Relaxed structures from a DFT study of interstitial N at the Si core of the basal 90° Shockley partial in SiC (P63mc)

They can include metastable forms and reference structures, such as a clean host or a free molecule. Learned potentials proposed many of the starting structures, and made any amorphous part.

The defect in the dipole's cell (C448NSi448, net moment 1 μB), relaxed in r2SCAN:
897
Lattice="19.5527 -20.1928 -1.5565 17.7566 20.1928 1.5522 0 0 12.3107" pbc="T T T"
Si 8.977 -2.385 -0.183
C 8.893 -5.501 -0.061
C 17.573 -17.969 -0.008
Si 19.364 -17.344 -0.005
C 19.449 -15.451 -0.008
Si 15.935 -14.799 -0.006
Si 21.238 -14.824 -0.01
C 15.968 -12.908 -0.008
C 21.281 -12.921 -0.013
Si 14.206 -12.275 -0.008
Si 19.509 -12.289 -0.012
Si 24.852 -12.309 -0.021
C 14.205 -10.402 -0.01
C 19.522 -10.396 -0.012
C 24.867 -10.397 -0.018
Si 12.431 -9.789 -0.011
Si 17.743 -9.767 -0.011
Si 23.088 -9.751 -0.015
Si 28.435 -9.764 -0.019
C 12.415 -7.915 -0.017
C 17.725 -7.874 -0.011
C 23.087 -7.835 -0.014
C 28.45 -7.836 -0.014
Si 8.886 -7.349 -0.033
Si 14.175 -7.283 -0.011
Si 19.496 -7.239 -0.012
Si 24.872 -7.184 -0.018
Si 30.247 -7.224 -0.012
C 14.134 -5.406 -0.008
C 19.446 -5.348 -0.011
C 24.855 -5.261 -0.02
C 30.285 -5.319 -0.007
Si 10.648 -4.886 -0.017
Si 5.411 -4.809 -0.019
Si 15.879 -4.749 -0.007
Si 21.212 -4.7 -0.017
Si 32.103 -4.712 -0.006
Si 26.651 -4.579 -0.009
C 10.656 -3.055 -0.007
C 5.492 -2.923 -0.016
C 15.777 -2.858 0
C 21.099 -2.804 -0.023
C 32.206 -2.813 -0.001
C 26.636 -2.586 0.007
Si 13.992 -2.255 0.004
Si 3.792 -2.236 0.014
Si 19.274 -2.195 -0.011
Si 30.435 -2.152 -0.003
Si 24.686 -2.085 -0.022
C 13.785 -0.367 0.028
C 19.058 -0.31 -0.007
C 24.206 -0.254 0.046
C 30.732 -0.263 0.001
C 36.007 -0.307 0
C 4.053 -0.344 0.075
Si 5.931 0.245 0.125
Si 11.991 0.228 0.072
Si 27.332 0.591 0.106
Si 9.406 0.204 1.204
C 8.074 -3.025 1.364
C 8.966 2.095 1.414
C 20.226 -17.981 1.539
Si 22.035 -17.362 1.54
C 22.115 -15.466 1.531
C 16.802 -15.436 1.532
Si 23.916 -14.851 1.522
Si 18.579 -14.81 1.53
C 13.324 -12.883 1.53
C 18.621 -12.914 1.528
C 23.951 -12.939 1.52
Si 16.855 -12.284 1.529
Si 22.177 -12.294 1.524
C 11.55 -10.408 1.528
C 16.86 -10.4 1.527
C 22.192 -10.392 1.524
C 27.54 -10.41 1.519
Si 9.774 -9.802 1.526
Si 15.085 -9.777 1.529
Si 20.41 -9.761 1.527
Si 25.763 -9.752 1.52
C 9.767 -7.938 1.514
C 15.066 -7.894 1.527
C 20.397 -7.86 1.527
C 25.768 -7.827 1.52
Si 11.533 -7.323 1.528
Si 16.828 -7.257 1.528
Si 22.175 -7.221 1.524
Si 27.553 -7.18 1.521
C 6.259 -5.452 1.518
C 11.513 -5.463 1.531
C 16.778 -5.371 1.531
C 22.13 -5.325 1.522
C 27.563 -5.249 1.524
Si 8.033 -4.874 1.459
Si 13.246 -4.787 1.53
Si 18.533 -4.725 1.528
Si 23.906 -4.666 1.516
Si 29.391 -4.655 1.529
C 2.891 -2.869 1.545
C 13.171 -2.896 1.543
C 18.418 -2.832 1.529
C 23.799 -2.772 1.503
C 29.458 -2.752 1.534
Si 6.375 -2.356 1.529
Si 11.399 -2.311 1.528
Si 16.614 -2.216 1.54
Si 21.947 -2.168 1.52
Si 33.139 -2.184 1.54
C 21.665 -0.288 1.535
C 33.383 -0.292 1.53
Si 19.877 0.33 1.543
Si 35.17 0.331 1.54
Si 29.93 0.394 1.534
Si 25.046 0.501 1.526
C 19.713 2.225 1.549
Si 5.178 2.797 1.546
Si 10.751 2.756 1.517
Si 16.15 2.821 1.547
C 5.245 4.697 1.536
C 10.686 4.658 1.532
C 16.065 4.712 1.545
C 31.919 4.777 1.548
Si 7.053 5.307 1.509
Si 12.468 5.313 1.541
Si 17.834 5.357 1.546
Si 28.423 5.462 1.549
C 7.076 7.229 1.525
C 12.443 7.223 1.541
C 17.797 7.252 1.546
C 28.423 7.327 1.545
Si 10.654 7.85 1.537
Si 16.012 7.868 1.545
C 10.66 9.767 1.541
C 16.008 9.763 1.545
C 21.326 9.775 1.546
C 26.645 9.785 1.541
Si 14.231 10.397 1.544
Si 19.556 10.401 1.546
Si 24.868 10.391 1.543
C 14.256 12.302 1.547
C 19.573 12.29 1.547
C 24.868 12.257 1.538
Si 16.044 12.926 1.548
Si 21.348 12.903 1.545
C 21.392 14.784 1.546
Si 27.66 -2.05 1.568
C 11.157 -0.421 1.594
C 1.342 -0.317 1.556
C 16.391 -0.331 1.557
Si 3.149 0.303 1.572
Si 14.57 0.284 1.583
C 3.348 2.194 1.554
C 14.38 2.177 1.551
C 30.083 2.29 1.562
C 24.924 2.367 1.564
Si 21.452 2.877 1.553
Si 31.855 2.889 1.551
Si 26.668 2.997 1.595
C 21.386 4.762 1.555
C 26.657 4.856 1.571
Si 23.131 5.434 1.57
C 23.11 7.306 1.558
Si 21.335 7.9 1.55
Si 26.65 7.926 1.55
C 16.102 14.82 1.551
Si 17.896 15.449 1.552
C 18.01 17.345 1.559
Si 16.261 17.99 1.557
C 28.101 -0.184 1.664
C 6.745 -0.52 1.761
C 8.278 -0.526 2.474
Si 8.811 -2.356 2.908
Si 8.886 -7.336 3.048
C 8.882 -5.476 3.022
C 26.57 -2.677 3.042
Si 24.669 -2.123 3.033
C 24.319 -0.252 3.04
C 30.803 -0.252 3.034
Si 7.939 2.719 2.973
C 7.951 4.641 3.027
C 17.566 -17.968 3.074
Si 19.359 -17.343 3.075
C 19.446 -15.45 3.071
Si 15.943 -14.786 3.071
Si 21.236 -14.823 3.068
C 15.974 -12.901 3.069
C 21.28 -12.921 3.064
Si 14.206 -12.279 3.071
Si 19.508 -12.29 3.067
Si 24.853 -12.312 3.056
C 14.207 -10.406 3.069
C 19.52 -10.397 3.066
C 24.868 -10.399 3.059
Si 12.433 -9.795 3.067
Si 17.742 -9.769 3.068
Si 23.086 -9.756 3.063
Si 28.434 -9.76 3.059
C 12.421 -7.926 3.061
C 17.723 -7.875 3.068
C 23.081 -7.844 3.063
C 28.445 -7.828 3.063
Si 14.177 -7.284 3.065
Si 19.493 -7.242 3.067
Si 24.864 -7.198 3.059
Si 30.24 -7.21 3.071
C 14.138 -5.407 3.065
C 19.441 -5.352 3.067
C 24.839 -5.288 3.054
C 30.269 -5.292 3.08
Si 5.412 -4.815 3.067
Si 10.622 -4.83 3.051
Si 15.879 -4.747 3.07
Si 21.206 -4.708 3.062
Si 32.094 -4.703 3.074
Si 26.627 -4.612 3.054
C 5.498 -2.937 3.076
C 10.578 -2.935 3.058
C 15.776 -2.853 3.078
C 21.085 -2.815 3.059
C 32.187 -2.807 3.082
Si 3.787 -2.246 3.084
Si 13.984 -2.248 3.087
Si 19.265 -2.198 3.07
Si 30.415 -2.116 3.074
C 13.701 -0.366 3.142
C 3.97 -0.348 3.115
C 19.03 -0.314 3.074
C 36.005 -0.305 3.091
Si 5.764 0.241 3.15
Si 0.503 0.32 3.103
Si 17.238 0.311 3.087
Si 22.505 0.36 3.063
Si 32.556 0.355 3.065
C 6.065 2.132 3.07
C 11.661 2.119 3.088
C 17.063 2.204 3.085
C 32.705 2.25 3.085
C 22.344 2.252 3.087
C 27.524 2.399 3.141
Si 13.451 2.781 3.092
Si 18.814 2.846 3.084
Si 24.065 2.932 3.11
Si 34.479 2.866 3.083
Si 29.275 3.003 3.095
C 13.375 4.679 3.082
C 18.734 4.733 3.086
C 24.024 4.806 3.103
C 29.296 4.855 3.084
Si 9.756 5.277 3.066
Si 15.155 5.333 3.085
Si 20.49 5.382 3.089
Si 31.067 5.436 3.085
Si 25.776 5.456 3.104
C 9.757 7.205 3.075
C 15.122 7.236 3.084
C 20.458 7.269 3.088
C 25.765 7.322 3.091
Si 7.977 7.862 3.068
Si 13.333 7.856 3.083
Si 18.679 7.881 3.086
Si 23.991 7.918 3.092
Si 29.309 7.921 3.085
C 13.335 9.761 3.084
C 18.672 9.768 3.085
C 23.984 9.781 3.084
Si 11.557 10.411 3.082
Si 16.899 10.398 3.085
Si 22.211 10.398 3.084
C 11.577 12.329 3.088
C 16.922 12.296 3.086
C 22.218 12.277 3.083
Si 13.374 12.941 3.087
Si 18.702 12.919 3.087
Si 23.992 12.874 3.076
C 13.426 14.838 3.092
C 18.757 14.808 3.09
Si 20.542 15.43 3.088
Si 15.233 15.46 3.092
C 15.345 17.357 3.098
Si 18.914 17.979 3.099
Si 11.822 0.219 3.189
Si 27.844 0.583 3.385
Si 8.339 0.214 4.296
C 8.06 -3.004 4.498
Si 29.94 0.536 4.481
C 8.794 2.081 4.505
C 20.221 -17.98 4.614
Si 22.03 -17.36 4.615
C 22.113 -15.465 4.606
C 16.795 -15.44 4.611
Si 18.576 -14.813 4.61
Si 23.914 -14.85 4.598
C 13.319 -12.893 4.609
C 18.619 -12.916 4.607
C 23.951 -12.939 4.596
Si 16.853 -12.285 4.609
Si 22.176 -12.296 4.602
C 11.55 -10.411 4.606
C 16.859 -10.401 4.608
C 22.191 -10.396 4.602
C 27.54 -10.411 4.595
Si 9.775 -9.805 4.6
Si 15.085 -9.778 4.607
Si 20.409 -9.763 4.605
Si 25.762 -9.756 4.598
C 9.769 -7.942 4.586
C 15.065 -7.893 4.606
C 20.395 -7.863 4.605
C 25.765 -7.834 4.598
Si 11.532 -7.321 4.591
Si 16.827 -7.258 4.607
Si 22.172 -7.226 4.603
Si 27.547 -7.18 4.602
C 6.26 -5.458 4.6
C 11.511 -5.457 4.584
C 16.777 -5.372 4.609
C 22.127 -5.33 4.602
C 27.538 -5.245 4.607
Si 8.024 -4.865 4.558
Si 13.253 -4.798 4.605
Si 18.532 -4.727 4.608
Si 23.905 -4.679 4.593
Si 29.343 -4.608 4.603
C 2.894 -2.863 4.625
C 13.186 -2.918 4.614
C 18.417 -2.833 4.612
C 23.801 -2.784 4.578
C 29.337 -2.634 4.601
Si 11.419 -2.364 4.628
Si 6.379 -2.297 4.612
Si 16.616 -2.217 4.618
Si 21.943 -2.175 4.597
Si 33.129 -2.179 4.614
Si 27.374 -2.063 4.639
C 16.406 -0.331 4.629
C 21.648 -0.296 4.584
C 33.348 -0.286 4.623
Si 14.596 0.286 4.644
Si 19.868 0.328 4.606
Si 35.15 0.334 4.628
Si 25.084 0.385 4.571
C 3.362 2.189 4.639
C 14.396 2.179 4.626
C 19.71 2.222 4.619
C 24.949 2.289 4.635
C 30.13 2.386 4.625
Si 10.682 2.683 4.601
Si 5.198 2.783 4.63
Si 16.158 2.824 4.625
Si 21.45 2.872 4.62
Si 31.882 2.93 4.624
C 10.653 4.617 4.611
C 5.252 4.687 4.617
C 16.069 4.713 4.624
C 21.386 4.757 4.625
C 26.653 4.847 4.644
C 31.934 4.804 4.623
Si 7.06 5.293 4.588
Si 12.45 5.293 4.618
Si 17.836 5.357 4.625
Si 23.133 5.424 4.63
Si 28.42 5.451 4.632
C 7.078 7.221 4.603
C 12.434 7.212 4.619
C 17.798 7.252 4.625
C 23.111 7.298 4.627
C 28.423 7.319 4.625
Si 10.651 7.851 4.614
Si 16.013 7.869 4.623
Si 21.336 7.896 4.626
Si 26.649 7.921 4.627
C 10.658 9.768 4.618
C 16.009 9.763 4.623
C 21.327 9.772 4.623
C 26.644 9.781 4.618
Si 14.232 10.399 4.622
Si 19.557 10.399 4.624
Si 24.87 10.393 4.621
C 14.257 12.304 4.625
C 19.573 12.289 4.625
C 24.87 12.261 4.615
Si 16.045 12.927 4.626
Si 21.348 12.902 4.623
C 16.103 14.821 4.63
C 21.391 14.782 4.624
Si 17.897 15.45 4.63
C 18.011 17.348 4.638
Si 16.261 17.991 4.638
C 6.594 -0.401 4.691
C 1.357 -0.317 4.651
C 26.862 -0.231 4.725
Si 3.177 0.299 4.673
Si 26.658 2.99 4.66
C 11.027 -0.534 4.838
C 9.485 -0.554 5.514
Si 8.977 -2.385 5.972
C 24.187 -0.283 6.02
C 19.446 -15.453 6.149
Si 15.927 -14.804 6.149
Si 21.236 -14.826 6.147
C 15.965 -12.912 6.146
C 21.28 -12.923 6.143
Si 14.201 -12.283 6.148
Si 19.508 -12.292 6.145
Si 24.851 -12.311 6.134
C 14.204 -10.407 6.146
C 19.52 -10.399 6.144
C 24.867 -10.4 6.138
Si 12.43 -9.791 6.143
Si 17.742 -9.769 6.146
Si 23.085 -9.758 6.141
Si 28.434 -9.764 6.135
C 12.415 -7.916 6.138
C 17.723 -7.876 6.146
C 23.079 -7.849 6.141
C 28.446 -7.835 6.137
Si 8.886 -7.35 6.122
Si 14.174 -7.284 6.145
Si 19.493 -7.243 6.145
Si 24.863 -7.206 6.137
Si 30.239 -7.212 6.133
C 8.893 -5.501 6.094
C 14.135 -5.406 6.148
C 19.441 -5.352 6.146
C 24.836 -5.3 6.136
C 30.267 -5.294 6.128
Si 10.648 -4.886 6.138
Si 5.412 -4.809 6.137
Si 15.879 -4.749 6.149
Si 21.207 -4.709 6.144
Si 32.086 -4.695 6.141
C 10.656 -3.055 6.148
C 5.493 -2.923 6.14
C 21.091 -2.811 6.144
C 32.164 -2.79 6.139
Si 24.632 -2.131 6.139
Si 30.374 -2.112 6.127
C 30.614 -0.219 6.104
Si 22.464 0.35 6.115
Si 32.47 0.365 6.139
C 11.688 2.12 6.144
Si 7.95 2.722 6.092
C 7.955 4.644 6.126
Si 9.757 5.28 6.145
Si 7.977 7.861 6.145
C 17.562 -17.971 6.151
Si 19.357 -17.346 6.153
Si 26.622 -4.626 6.166
C 15.778 -2.858 6.157
C 26.559 -2.691 6.211
Si 13.992 -2.255 6.16
Si 3.792 -2.236 6.17
Si 19.271 -2.198 6.152
C 13.786 -0.367 6.186
C 4.054 -0.344 6.231
C 19.057 -0.312 6.166
C 35.996 -0.306 6.164
Si 11.992 0.228 6.229
Si 0.49 0.322 6.176
Si 17.242 0.31 6.174
C 6.096 2.141 6.186
C 17.066 2.203 6.167
C 22.333 2.249 6.151
C 32.683 2.249 6.164
C 27.5 2.372 6.203
Si 13.464 2.793 6.156
Si 18.822 2.841 6.165
Si 24.048 2.948 6.153
Si 29.257 2.948 6.173
Si 34.467 2.862 6.166
C 13.38 4.686 6.158
C 18.738 4.73 6.165
C 24.019 4.814 6.16
C 29.286 4.82 6.171
Si 15.158 5.337 6.16
Si 20.496 5.377 6.166
Si 31.056 5.421 6.163
Si 25.774 5.456 6.175
C 9.757 7.207 6.152
C 15.123 7.238 6.161
C 20.461 7.266 6.165
C 25.765 7.32 6.167
Si 13.333 7.856 6.157
Si 18.681 7.88 6.164
Si 23.991 7.912 6.165
Si 29.308 7.918 6.163
C 13.335 9.76 6.158
C 18.673 9.766 6.163
C 23.983 9.777 6.16
Si 11.557 10.41 6.156
Si 16.9 10.398 6.162
Si 22.211 10.396 6.162
C 11.578 12.327 6.158
C 16.923 12.296 6.164
C 22.219 12.275 6.161
Si 13.373 12.943 6.163
Si 18.703 12.919 6.164
Si 23.993 12.87 6.156
C 13.423 14.842 6.167
C 18.758 14.809 6.167
Si 20.543 15.432 6.166
Si 15.23 15.463 6.168
C 15.337 17.361 6.173
Si 18.916 17.98 6.18
Si 5.931 0.244 6.281
Si 27.145 0.555 6.418
Si 9.406 0.204 7.359
Si 25.033 0.551 7.397
C 8.074 -3.025 7.52
Si 8.033 -4.874 7.614
C 8.966 2.095 7.57
C 20.223 -17.982 7.693
Si 22.033 -17.363 7.695
C 22.114 -15.467 7.687
C 16.792 -15.444 7.687
Si 23.915 -14.852 7.678
Si 18.573 -14.815 7.687
C 13.318 -12.899 7.687
C 18.617 -12.918 7.684
C 23.951 -12.94 7.676
Si 16.85 -12.29 7.685
Si 22.176 -12.296 7.681
C 11.55 -10.41 7.682
C 16.859 -10.404 7.684
C 22.192 -10.395 7.681
C 27.541 -10.412 7.674
Si 9.774 -9.803 7.68
Si 15.084 -9.78 7.684
Si 20.409 -9.765 7.683
Si 25.762 -9.756 7.677
C 9.768 -7.939 7.668
C 15.066 -7.896 7.682
C 20.394 -7.865 7.683
C 25.768 -7.834 7.678
Si 11.533 -7.324 7.683
Si 16.828 -7.258 7.685
Si 22.171 -7.23 7.681
Si 27.555 -7.192 7.68
C 6.26 -5.452 7.673
C 11.513 -5.463 7.686
C 16.778 -5.373 7.687
C 22.124 -5.339 7.682
C 27.567 -5.273 7.685
Si 13.246 -4.787 7.686
Si 18.533 -4.727 7.686
Si 23.9 -4.692 7.67
Si 29.392 -4.667 7.681
C 2.891 -2.869 7.7
C 13.171 -2.897 7.698
C 18.418 -2.833 7.691
C 23.785 -2.815 7.662
C 29.458 -2.765 7.683
Si 6.375 -2.356 7.684
Si 11.399 -2.311 7.683
Si 16.615 -2.218 7.699
Si 21.957 -2.179 7.686
Si 33.118 -2.182 7.683
Si 27.66 -2.106 7.715
C 11.156 -0.422 7.75
C 1.341 -0.317 7.711
C 16.393 -0.332 7.719
C 21.731 -0.29 7.703
C 33.32 -0.288 7.681
Si 3.149 0.303 7.727
Si 14.571 0.284 7.742
Si 19.912 0.328 7.707
Si 35.137 0.331 7.695
Si 29.863 0.39 7.703
C 3.348 2.194 7.71
C 14.382 2.177 7.708
C 19.727 2.221 7.703
C 30.056 2.275 7.715
C 24.89 2.388 7.705
Si 5.178 2.797 7.702
Si 10.751 2.756 7.672
Si 16.153 2.821 7.705
Si 21.467 2.869 7.701
Si 31.834 2.882 7.706
Si 26.638 3.009 7.733
C 5.244 4.697 7.692
C 10.686 4.658 7.687
C 16.066 4.711 7.701
C 21.394 4.755 7.705
C 31.908 4.768 7.703
C 26.651 4.859 7.721
Si 7.053 5.307 7.664
Si 12.467 5.313 7.696
Si 17.836 5.356 7.702
Si 23.142 5.415 7.71
Si 28.42 5.449 7.71
C 7.076 7.228 7.681
C 12.443 7.223 7.697
C 17.797 7.251 7.702
C 23.116 7.292 7.705
C 28.424 7.317 7.703
Si 10.653 7.85 7.692
Si 16.012 7.868 7.7
Si 21.339 7.893 7.703
Si 26.65 7.922 7.703
C 10.659 9.767 7.694
C 16.008 9.762 7.7
C 21.329 9.77 7.701
C 26.646 9.782 7.694
Si 14.231 10.398 7.698
Si 19.558 10.399 7.701
Si 24.869 10.389 7.698
C 14.256 12.303 7.7
C 19.575 12.289 7.702
C 24.869 12.255 7.693
Si 16.044 12.927 7.702
Si 21.349 12.902 7.7
C 16.101 14.821 7.705
C 21.393 14.784 7.701
Si 17.896 15.45 7.707
C 18.007 17.346 7.714
Si 16.257 17.992 7.712
C 28.08 -0.236 7.797
C 6.746 -0.521 7.917
C 8.278 -0.526 8.63
C 24.513 -0.297 8.959
Si 8.811 -2.356 9.063
Si 24.732 -2.153 9.149
Si 7.939 2.718 9.129
C 17.562 -17.971 9.226
Si 19.356 -17.345 9.228
C 19.444 -15.452 9.225
Si 15.93 -14.803 9.226
Si 21.235 -14.824 9.223
C 15.967 -12.913 9.224
C 21.279 -12.922 9.22
Si 14.204 -12.283 9.224
Si 19.507 -12.291 9.223
Si 24.854 -12.312 9.212
C 14.206 -10.408 9.222
C 19.52 -10.398 9.223
C 24.869 -10.4 9.216
Si 12.433 -9.795 9.221
Si 17.742 -9.77 9.223
Si 23.088 -9.754 9.219
Si 28.435 -9.765 9.215
C 12.421 -7.926 9.216
C 17.724 -7.876 9.223
C 23.086 -7.842 9.219
C 28.449 -7.838 9.22
Si 8.885 -7.337 9.203
Si 14.176 -7.285 9.219
Si 19.494 -7.242 9.222
Si 24.871 -7.193 9.217
Si 30.246 -7.226 9.219
C 8.882 -5.477 9.177
C 14.137 -5.407 9.22
C 19.443 -5.351 9.224
C 24.855 -5.277 9.213
C 30.284 -5.322 9.221
Si 5.412 -4.815 9.222
Si 10.621 -4.83 9.206
Si 15.878 -4.748 9.226
Si 21.21 -4.706 9.221
Si 32.1 -4.712 9.224
Si 26.662 -4.612 9.223
C 5.498 -2.938 9.231
C 10.578 -2.936 9.213
C 15.774 -2.854 9.234
C 21.093 -2.812 9.223
C 32.2 -2.813 9.228
C 26.655 -2.672 9.232
Si 3.787 -2.246 9.239
Si 13.983 -2.249 9.242
Si 19.274 -2.199 9.229
Si 30.429 -2.153 9.229
C 19.058 -0.315 9.233
C 30.707 -0.262 9.231
C 35.994 -0.306 9.236
Si 17.253 0.311 9.244
Si 32.501 0.348 9.234
Si 22.623 0.38 9.22
C 6.065 2.132 9.225
C 11.661 2.119 9.243
C 17.072 2.204 9.241
C 32.679 2.238 9.241
C 22.353 2.259 9.247
Si 13.452 2.781 9.247
Si 18.826 2.845 9.239
Si 34.462 2.859 9.241
C 7.951 4.641 9.182
C 13.376 4.679 9.238
C 18.74 4.732 9.24
C 29.281 4.811 9.249
Si 9.756 5.277 9.221
Si 15.156 5.333 9.24
Si 20.498 5.379 9.242
Si 31.051 5.412 9.243
C 9.757 7.205 9.23
C 15.122 7.236 9.239
C 20.462 7.267 9.241
C 25.766 7.327 9.245
Si 7.977 7.861 9.223
Si 13.333 7.856 9.238
Si 18.682 7.88 9.24
Si 23.991 7.915 9.243
Si 29.309 7.92 9.239
C 13.334 9.761 9.237
C 18.673 9.767 9.24
C 23.983 9.779 9.238
Si 11.556 10.41 9.232
Si 16.899 10.398 9.239
Si 22.211 10.397 9.239
C 11.576 12.329 9.231
C 16.922 12.296 9.24
C 22.219 12.276 9.238
Si 13.372 12.943 9.236
Si 18.702 12.919 9.241
Si 23.993 12.873 9.231
C 13.42 14.843 9.235
C 18.757 14.809 9.244
Si 20.542 15.43 9.242
Si 15.227 15.463 9.242
C 15.331 17.363 9.245
C 13.7 -0.367 9.297
C 3.971 -0.349 9.269
Si 5.765 0.241 9.304
Si 11.821 0.219 9.344
Si 0.498 0.319 9.253
C 27.467 2.36 9.278
Si 24.06 2.943 9.271
Si 29.233 2.937 9.256
C 24.027 4.816 9.259
Si 25.775 5.466 9.256
Si 18.913 17.979 9.253
Si 27.336 0.494 9.355
N 25.715 0.003 9.786
Si 8.339 0.214 10.451
C 9.768 -7.941 10.741
Si 11.532 -7.321 10.746
C 11.511 -5.457 10.739
Si 8.024 -4.865 10.713
Si 23.923 -4.649 10.747
C 8.06 -3.005 10.653
C 23.842 -2.735 10.727
Si 21.974 -2.161 10.749
C 21.726 -0.28 10.739
C 8.793 2.081 10.66
Si 7.06 5.293 10.744
C 20.223 -17.98 10.766
Si 22.031 -17.36 10.769
C 22.114 -15.465 10.76
C 16.795 -15.442 10.765
Si 18.576 -14.814 10.764
Si 23.915 -14.849 10.753
C 13.324 -12.889 10.766
C 18.618 -12.917 10.762
C 23.951 -12.938 10.751
Si 16.851 -12.288 10.763
Si 22.177 -12.294 10.757
C 11.551 -10.408 10.761
C 16.859 -10.402 10.762
C 22.193 -10.392 10.758
C 27.541 -10.412 10.752
Si 9.775 -9.803 10.756
Si 15.085 -9.777 10.761
Si 20.412 -9.76 10.76
Si 25.763 -9.753 10.755
C 15.065 -7.893 10.76
C 20.401 -7.857 10.76
C 25.77 -7.828 10.756
Si 16.828 -7.257 10.762
Si 22.181 -7.216 10.758
Si 27.555 -7.183 10.761
C 6.26 -5.458 10.755
C 16.777 -5.372 10.764
C 22.143 -5.315 10.757
C 27.568 -5.252 10.768
Si 13.252 -4.798 10.76
Si 18.532 -4.726 10.763
Si 29.396 -4.664 10.763
C 2.893 -2.864 10.779
C 13.185 -2.919 10.77
C 18.417 -2.833 10.766
C 29.466 -2.763 10.769
Si 11.418 -2.364 10.783
Si 6.378 -2.297 10.767
Si 16.616 -2.218 10.772
Si 33.138 -2.188 10.769
Si 27.671 -2.047 10.784
C 6.594 -0.401 10.846
C 1.357 -0.318 10.8
C 16.407 -0.332 10.779
C 33.35 -0.294 10.769
Si 3.177 0.298 10.825
Si 14.596 0.286 10.797
Si 19.908 0.333 10.757
Si 35.15 0.33 10.775
Si 29.907 0.392 10.792
C 3.362 2.188 10.793
C 14.397 2.179 10.78
C 19.721 2.224 10.777
C 30.07 2.282 10.791
Si 10.681 2.683 10.756
Si 5.198 2.782 10.785
Si 16.16 2.824 10.778
Si 21.46 2.875 10.782
Si 31.841 2.885 10.781
Si 26.662 3.037 10.829
C 10.653 4.617 10.766
C 5.252 4.687 10.772
C 16.071 4.713 10.777
C 21.391 4.76 10.783
C 31.913 4.771 10.781
C 26.66 4.879 10.798
Si 12.45 5.293 10.773
Si 17.838 5.358 10.778
Si 23.136 5.432 10.79
Si 28.429 5.458 10.788
C 7.079 7.221 10.758
C 12.435 7.212 10.774
C 17.799 7.252 10.779
C 23.113 7.303 10.783
C 28.428 7.324 10.78
Si 10.652 7.851 10.769
Si 16.014 7.869 10.777
Si 21.337 7.898 10.781
Si 26.651 7.923 10.782
C 10.66 9.767 10.771
C 16.009 9.763 10.777
C 21.327 9.773 10.778
C 26.645 9.782 10.773
Si 14.231 10.399 10.775
Si 19.557 10.4 10.779
Si 24.869 10.392 10.775
C 14.255 12.305 10.776
C 19.573 12.289 10.78
C 24.869 12.261 10.77
Si 16.043 12.928 10.779
Si 21.348 12.902 10.778
C 16.101 14.822 10.78
C 21.391 14.782 10.779
Si 17.895 15.451 10.783
C 18.007 17.348 10.79
Si 16.255 17.991 10.788
C 28.139 -0.183 10.869
C 24.911 2.428 10.862
C 11.025 -0.534 10.993
Si 25.297 0.678 11.273
C 9.484 -0.554 11.67
Si 7.95 2.723 12.248
Si 0.495 0.321 12.327
Si 17.242 0.311 12.319
Si 32.526 0.348 12.315
Si 22.476 0.37 12.308
C 6.096 2.141 12.341
C 11.687 2.12 12.298
C 17.066 2.204 12.32
C 32.687 2.24 12.318
C 22.335 2.266 12.328
Si 13.464 2.793 12.31
Si 18.821 2.844 12.318
Si 34.469 2.86 12.318
Si 29.273 2.968 12.337
C 7.955 4.644 12.282
C 13.38 4.686 12.312
C 18.738 4.732 12.318
C 29.3 4.835 12.325
C 24.011 4.854 12.346
Si 9.757 5.281 12.3
Si 15.158 5.337 12.314
Si 20.496 5.381 12.322
Si 31.063 5.427 12.321
Si 25.777 5.466 12.342
C 9.758 7.208 12.307
C 15.124 7.238 12.315
C 20.461 7.269 12.32
C 25.767 7.328 12.325
Si 7.977 7.861 12.3
Si 13.334 7.855 12.312
Si 18.681 7.881 12.318
Si 23.99 7.915 12.324
Si 29.312 7.923 12.318
C 13.336 9.759 12.313
C 18.672 9.768 12.318
C 23.983 9.78 12.316
Si 11.558 10.406 12.312
Si 16.899 10.398 12.317
Si 22.21 10.397 12.317
C 11.581 12.321 12.315
C 16.921 12.297 12.318
C 22.218 12.276 12.316
Si 13.375 12.938 12.317
Si 18.701 12.92 12.319
Si 23.993 12.871 12.311
C 13.428 14.836 12.32
C 18.757 14.81 12.321
Si 20.542 15.432 12.321
Si 15.233 15.46 12.322
C 15.344 17.357 12.327
Si 18.915 17.98 12.333
C 27.532 2.437 12.37
Si 24.032 3.007 12.365
